- fluorinated (001)-oriented m-HfO2 slab with 7.6 bridge-bonded F atoms per nm², C atom (in C6H15O3Si; bonded to 3 H and C; one of 3 alike) of reacted Si(OEt)4 (split into C6H15O3Si (on Hf and O) and C2H5O (on Hf)), areal coverage of 0.95 per square nanometer: HSE06 ΔSCF on r²SCAN+rVV10 geometries (remark: its lab check passed, but had no case like this; one of several forms of this termination; the surface is metastable, as it has a lower form; other products may be lower) C 1s binding energy (referenced to the vacuum level of the adsorbate-free surface, calibrated to one measured line) 290.82 eV
- α-cristobalite SiO2(101) with 4.9 single silanols per nm², C atom (bonded to 3 H and C; 2.6 Å above the adsorbate-free surface's top heavy atom) of intact adsorbed AlEt2Cl, coverage 0.61 per nm²: HSE06 ΔSCF on r²SCAN+rVV10 geometries (remark: its lab check passed, but had no case like this) C 1s binding energy (referenced to the vacuum level of the adsorbate-free surface, calibrated to one measured line) 289.56 eV